First-principles data

[GGA-PBE] MoTaTe4, atomically thin sheet, ε_biax = +2% in plane: average nearest-neighbor distance = 2.773 Å, separation of the outermost nuclei along the surface normal = 3.675 Å, distance from tellurium to the closest atom in its first coordination shell = 2.764 Å, longest Te–neighbour distance in the first coordination sphere = 2.823 Å